DFT results

compound  symmetry  theory  remark  formation energy per atom [eV atom⁻¹]
Cs2NaMnF6  Fm-3m, no. 225  DFT-PBE  doubtful: it includes the strain energy of another functional's geometry  -2.88
Hg3Al  I4/mmm, no. 139  DFT-PBE  -  0.16
SnGe2Se3  Cm, no. 8  MACE-MPA-0 (machine-learned potential)  -  -0.28
WTiS3Se  P3m1, no. 156  DFT-PBE  doubtful: it includes the strain energy of another functional's geometry  -0.94
LiCaSn2  F-43m  PW91  -  -0.29
HgGaTe2  P-6m2  PBE+D3  doubtful: it includes the strain energy of another functional's geometry  -0.08
Sn2ZrTiO6  I4mm, no. 107  DFT-PBEsol  -  -2.41
lanthanum lutetium oxide (LaLuO3)  P-3m1, no. 164  DFT-PBEsol  -  -3.57
Co2NiSi6  Immm  DFT-PBEsol  -  -0.57
W3MoS2Se6  Pm, no. 6  DFT-PBE  doubtful: it includes the strain energy of another functional's geometry  -0.59
BiSb  R3m  PBE+D3(BJ)  -  -0.01
AuMnSb  P4/nmm, no. 129  vdW-DF2  doubtful: it includes the strain energy of another functional's geometry  0.32
ZnGeCl6  R-3  WC  doubtful: it includes the strain energy of another functional's geometry  -0.83
W2SSe2Te  Cm, no. 8  optB88-vdW  doubtful: it includes the strain energy of another functional's geometry  -0.48
Cs2AgBiCl6  P4/mmm  revPBE+D3(BJ)  doubtful: it includes the strain energy of another functional's geometry  -1.41
Ca2SnGeF8  P4mm, no. 99  r2SCAN+SOC  doubtful: it includes the strain energy of another functional's geometry  -3.17